Computed values

- L11 NiCu, Au-on-Cu substitution, Au doping level: 25%: TPSS electronic density of states near the Fermi level (within about 0.4 eV) 1.078 states/eV per atom, maximum spin magnetic moment on a single atom 0.336 μ_B
- SnSi2Ge3 [P3m1], (11-20) surface, 8.0 Å film, hydrogen-capped: DFT-LDA electron affinity 3.55 eV
- CoNiSi2, (010)-oriented film, ~12 Å thick, indexed on the ordered crystal's axes, outermost Co replaced by Ru: GGA-PBEsol mean nearest-neighbour distance 2.260 Å, thickness between the outermost atoms 10.87 Å, nearest-neighbour distance from a substitution site to the rest of the slab 2.251 Å
- galena (PbS) [Fm-3m], (110) surface, 6.3 Å film: DFT-LDA surface energy per unit area 0.74 J m⁻²